First-principles data

Compound, Space group, Case, Method, Mean distance to the nearest neighbour [Å], Mean distance from the Ti site to its 4 nearest neighbours [Å]
Hf3TiO8, "I-42m, No. 121", at the lattice parameters of Hf3ZrO8, DFT (PBE), 1.995, 1.867